Computed values

formula & system & functional & remark & result \\
\hline
pristine Mo(110) & Cl atom (bonded to 3 Mo of the surface) of reacted AlMe2Cl (split into C2H6Al (on Mo) and Cl (on Mo)), coverage 0.89 per nm² & RPBE ΔSCF on r2SCAN+rVV10 geometries & its lab check passed, but had no case like this; other products may be lower & core-level Cl 2p3/2 binding energy (from the Fermi level, calibrated to one measured line) 199.46 eV \\
fluorine-covered silicon (111) surface & reaction H(g) + F* → HF(g) (abstraction by a radical) at a surface Si atom, 1.15 nm² cell & rev-vdW-DF2//r2SCAN+rVV10 & not checked against measurements & reaction energy (from the separated reactants to the separated products) -0.39 eV \\